Simulation summary

r2SCAN on HSE06 geometries predicts that a complex of B on the Ga site and B on the Ga site in GaN (charge +1, spin 1/2, about C1 symmetry, nucleus: Ga with 4 N at 1.94 to 2.00 Å, 3.26 Å from the atom with the most spin) has a ⁶⁹Ga quadrupole coupling constant of 7.28 MHz and a N↑ − N↓ in the atom's Voronoi cell of -0.002 electrons.